First-principles data

AgCa<sub>2</sub>Cl<sub>5</sub> (Cm); HSE06; computed band gap 5.11 eV
F<sub>3</sub>ISn<sub>2</sub> (Cmcm); HSE06; computed band gap 3.11 eV
NaO<sub>3</sub>RbSi (P2<sub>1</sub>); HSE06; computed band gap 5.78 eV
Rb3Cd4In6 (I4/mmm); r²SCAN+rVV10; computed band gap 0.00 eV
MoTcZn (P4/mmm), non-spin-polarized; r²SCAN; computed band gap 0.00 eV
ordered SnSe<sub>0.5</sub>S<sub>0.5</sub> (Pmn2<sub>1</sub>); HSE06 with spin-orbit coupling; computed band gap 0.97 eV
Cs2HgPdBr6 (I4/mmm); HSE06; computed band gap 1.73 eV
ZrV2O7 (R-3); r²SCAN; computed band gap 2.98 eV; vs observed: ZrV2O7 (Pa-3): optical gap = 2.05 eV (ceramic, 298 K, UV-vis absorption)
ClTeY (Pmmn); HSE06+D3; computed band gap 1.82 eV
CdF<sub>3</sub>Na (R3c); HSE06; computed band gap 5.59 eV
La<sub>4</sub>O<sub>8</sub>S<sub>3</sub> (C222); r²SCAN+D4; computed band gap 2.86 eV
AgNaO<sub>2</sub> (C2/m); HSE06; computed band gap 2.38 eV